crystal; functional; As-C bond length (central atom to ligand) [Å]; As-Cl bond length (central atom to ligand) [Å]; central As atomic charge from intrinsic atomic orbitals [e]; QTAIM charge on the central As [e]
gaseous AsMeCl2; PBE0-D3(BJ); 1.947; 2.184; 0.75; 1.22